Task: estimate the r²SCAN+rVV10 result for EtOH adsorbed on Si(100)-(2×1), with one H on each dimer atom (molecular adsorption, coverage 0.85 nm⁻²).
Answer: energy cost of deforming the surface to its adsorbed geometry 0.01 eV, adsorbate preparation energy 0.01 eV, ΔE_int of the deformed adsorbate and slab -0.35 eV and nonlocal dispersion contribution to the adsorption energy -0.19 eV

Q: What does CCSD(T)//ωB97X-D3(BJ) give for the gas-phase dissociative electron attachment e⁻ + GeMeF → GeF⁻ + CH3 (remark: not checked against measurements)?
A: The minimum energy thermochemically required for the reaction at 0 K is 1.82 eV.

Task: estimate the r²SCAN ΔSCF on r²SCAN+rVV10 geometries result for an F atom (in BF2; bonded to B; one of 2 alike) of reacted BF3 (split into CH3BF2 (with CH3 from the slab, with no bond to the surface) and F (on Si)) on amorphous SiO2 with 4.1 Si-CH3 per nm² (coverage 0.69 per nm²) (remark: not checked against measurements; one small patch, and a learned potential made the glass; other products may be lower).
Answer: F 1s core-electron binding energy shift (ΔCEBE) relative to F bound to B in an isolated BF3 molecule -2.91 eV, initial-state contribution to the F 1s core-level shift relative to F bonded to B in gas-phase BF3 -1.37 eV and final-state contribution to the F 1s core-level shift relative to F bonded to B in gas-phase BF3 -1.54 eV

Task: estimate the r²SCAN + a Boltzmann size-effect model result for RuSb in Pnma, orthorhombic (monocrystalline with (010) top facet, current flow in the plane of that facet and normal to [100], zero surface specularity) (remark: not checked against measurements; its bulk resistivity comes from a calculation that missed its lab check).
Answer: electrical resistivity as a 5 nm thin film at 295 K 85.4 μΩ cm, electrical resistivity as a 10 nm thin film at 295 K 78.6 μΩ cm and electrical resistivity as a 20 nm thin film at 295 K 75.0 μΩ cm

Task: estimate the r²SCAN result for zinc blende AlN with Yb on 4.17% of the cation sites (stress-free, one quasi-random Al46Yb2N48 cell) (remark: not checked against measurements).
Answer: a-axis length 4.403 Å

Task: estimate the PBEsol ΔSCF on r²SCAN+rVV10 geometries result for an I atom (in HfI3; bonded to Hf; accepting 2 H bonds from O; one of 3 alike) of the adsorbed product of the step O-H* + HfI4 → O-HfI3* + HI on hydroxylated (0001) surface of α-Al2O3 with a bridging OH density of 15.3 nm⁻² (surface coverage 0.73 nm⁻²) (remark: not checked against measurements; the product may have lower forms).
Answer: I 3d5/2 core-electron binding energy shift (ΔCEBE) relative to I bound to Hf in an isolated HfI4 molecule -2.99 eV

Q: What does PBE0-D3(BJ)//ωB97X-D3(BJ) give for the product complex of the gas-phase reaction NH3 + Si(OH)3(Si(OH)3) → SiH(OH)3 + Si(OH)3(NH2) (singlet; second reactant: a molecular model of an oxygen vacancy, which is an Si-Si bond; surface modeled: silica) (remark: not checked against measurements)?
A: The enthalpy relative to the separated reactants at 298 K is -130.6 kJ mol⁻¹.

Q: What does r²SCAN give for a single Mo interstitial in amorphous SiOₓ, x = 1.5 (q = +2, ensemble mean over amorphous models, lowest-energy site in each) (remark: the glass is a bond-switching model)?
A: The total spin moment M_tot is 2 Bohr magnetons.

Q: What does HSE06 give for a magnesium-site vacancy in MgO (charge 0, spin 1, about D4h symmetry, nucleus: O with 5 Mg at 2.14 to 2.23 Å, with the most spin, mean of 2 alike) (remark: HSE06, which gave the structure, may spread the hole too far)?
A: The ¹⁷O HFC principal value A_ii (lowest in magnitude) is 34.9 MHz, the ¹⁷O HFC principal value A_ii (second largest in magnitude) is 34.9 MHz, the ¹⁷O principal hyperfine coupling constant (largest in magnitude) is -140 MHz and the core correction A_1c to the ¹⁷O Fermi-contact hyperfine coupling is 48.9 MHz.

Q: What does r²SCAN give for a Zn atom (bonded to 4 O; 3.50 Å from the defect) (the lower in coupling of 2 such) at interstitial H (charge -1; as H on metal; nearest metals In at 1.8 Å, In at 2.5 Å, In at 2.9 Å, In at 3.2 Å and Zn at 3.3 Å) in amorphous mixed oxide of indium, gallium and zinc in the atomic proportions 2:1:3 (remark: such values missed their lab check; a learned potential made the glass; usually not the lowest form at this charge; the sign means little, as η is near 1)?
A: The electric quadrupole interaction constant C_Q(⁶⁷Zn) is 19.1 MHz and the η (EFG) is 0.96.

Q: What does ωB97M-V without VV10//ωB97X-D3(BJ) give for gaseous BH2(OSiMe3) (name: (trimethylsiloxy)borane) (remark: not checked against measurements)?
A: The electronic contribution to the mean static polarizability is 12.0 Å³.

Task: estimate the r²SCAN+rVV10 result for w-AlN:In with In at 8.33% of cation sites (single-domain (0001) epitaxial film, -1% biaxial strain, alloy modeled by one Al44In4N48 SQS) (remark: not checked against measurements).
Answer: piezoelectric constant e33 1.27 C m⁻², piezoelectric constant e31 -0.66 C m⁻², piezoelectric constant e15 -0.41 C m⁻² and effective piezoelectric stress coefficient e31,f of a clamped film -1.00 C m⁻²

Q: What does PBE0-D3(BJ)/SMD//B3LYP-D4 give for the aqueous reaction H2O + SiH2(OH)(SbH2) → SiH2(OH)2 + SbH3 (undissociated molecules at 1 mol/L in pure water, no explicit solvent) (remark: checked against only a few measurements)?
A: The free energy of reaction ΔG_r (T = 25 °C) is -68.7 kJ mol⁻¹.

Task: estimate the PBE0-D3(BJ) on r²SCAN+rVV10 geometries result for the reaction B-N + NH3 → B-NH2 + H-N of one molecule with one B-N bond in amorphous SiBCN with 8% H (modelled as Si28B24N54C8H10) (at one 1.44 Å bond picked as typical, with the attacked B bonded to 2 N and 1 C, and the leaving N to 2 B and 1 Si at angles of 98° and 129° to the bond) (remark: barely checked against measurements; the glass is a bond-switching model; this glass's gap and easiest reactions may be those of defects; probably about 0.2 eV too low, to judge by coupled cluster on molecules; the attacked bond doesn't fully break).
Answer: E_TS (vs. free gas + empty glass) 0.72 eV and barrier to reaction from the molecule's energetically most favourable state beside the bond 1.26 eV

Q: What does r²SCAN+rVV10 give for one He atom in amorphous TiO2 (at one cell's lowest site, centred 2.58 Å from the nearest atom of the undisturbed glass, closest contact He to O 2.62 Å, at rest) (remark: a learned potential made the glass)?
A: The He Bader charge is -0.02 e, the maximum atomic displacement of the glass is 0.04 Å and the ΔE_strain of the amorphous host is 0.00 eV.

Q: What does r²SCAN give for the γ-line for a rigid shift of 1/2[1-10] on the (111) plane of BAs in F-43m, cubic (slip between the closely spaced atomic planes (glide set)) (remark: not checked against measurements)?
A: The γ_us (normal relaxation only) is 6200 mJ/m², the fractional slip displacement at the energy maximum, relaxed only along the plane normal is 0.5 and the theoretical shear strength from the maximum slope of the γ-surface slip path, with relaxation only perpendicular to the slip plane is 71.46 GPa.

Task: estimate the ωB97X-D3(BJ) result for gaseous MnH(CO)4⁻ (doublet, anion of: tetracarbonylhydridomanganese).
Answer: distance between the manganese and hydrogen atoms 1.598 Å, smallest manganese–carbon internuclear separation (central atom to ligand) 1.778 Å, longest center-to-ligand Mn–C distance 1.813 Å, smallest C–Mn–C bond angle 97 degrees, largest angle subtended at Mn by two C atoms 155 degrees and θ_min(C–Mn–H) 80 degrees

Task: estimate the B2GP-PLYP-D3(BJ)//ωB97X-D3(BJ) result for the gas-phase dissociation NiH(dmap) → Ni(dmap) + H (dmap: 1-dimethylamino-2-propoxo) (remark: not checked against measurements; spin-contaminated; an electronic state is unsure).
Answer: bond strength (BDE, 0 K) 3.38 eV

Task: estimate the DD-PBE0 on HSE06 geometries result for N on O's site next to a vacancy of O in HfSiO4 in I41/amd (charge 0, spin 1/2, about Cs symmetry, nucleus: N with 1 Si at 1.63 Å and 2 Hf at 2.11 Å, part of the defect, 1.63 Å from the atom with the most spin) (remark: this charge is never the stable one).
Answer: ¹⁴N Fermi contact hyperfine constant 17.0 MHz, dipolar hyperfine coupling T of ¹⁴N (A∥ = A_iso + 2T) 6.49 MHz, ¹⁴N nuclear quadrupole coupling constant 1.20 MHz and atomic spin population (Voronoi partitioning) 0.114 electrons

Task: estimate the r²SCAN result for a substitutional ruthenium impurity at the nitrogen site in ZrN in Fm-3m, cubic.
Answer: Bader charge on Ru -1.88 e, Ru magnetic moment 0.0 Bohr magnetons, trace of the relaxation volume tensor 15.4 Å³ and closest Ru-Zr contact 2.44 Å

Task: estimate the rev-vdW-DF2 result for Mo adatom on a free-standing 1H-TaS2 monolayer with a V_S2 column vacancy (top and bottom S of the same column missing) (adsorbed state, relaxed) (remark: the same calculation in r2SCAN+rVV10 missed its lab check).
Answer: distance from the sheet's mid-plane 1.48 Å

Task: estimate the ωB97M-V/SMD//B3LYP-D4 with 12 explicit outer waters result for [CrO2(O2)(H2O)](aq) (roughly trigonal bipyramidal, singlet, ligand bound by 2 O; ligand, in any protonation state: peroxide).
Answer: net intrinsic atomic orbital charge of the outer-sphere water molecules 0.18 e

Q: What does LAK give for NbNiTe5 in Cmcm (r2SCAN structure, axes a < b < c) (remark: without dispersion, so weakly bound layers or chains may lie too far apart)?
A: The ballistic conductance per unit area across the (001) plane is 0.199 ×10¹⁵ S/m², the ballistic conductance per unit area across the (100) plane is 0.283 ×10¹⁵ S/m², the ballistic conductance per unit area across the (010) plane is 0.0646 ×10¹⁵ S/m², the ballistic conductance per unit area across the (110) plane is 0.274 ×10¹⁵ S/m², the ballistic conductance per unit area across the (101) plane is 0.279 ×10¹⁵ S/m² and the ballistic conductance per unit area across the (011) plane is 0.142 ×10¹⁵ S/m².

Task: estimate the PW6B95-D3(BJ)//ωB97X-D3(BJ) result for the reactant complex of the gas-phase reaction Ru(chd)(CO)2 + Si(OH)2(OSiH3)2 → RuH(OSi(OH)(OSiH3)2)(chd)(CO)2 (singlet; second reactant: a molecular model of a geminal silanol; surface modeled: silica; chd: 1,3-cyclohexadiene) (remark: not checked against measurements).
Answer: enthalpy relative to the separated reactants at 298 K -116.1 kJ mol⁻¹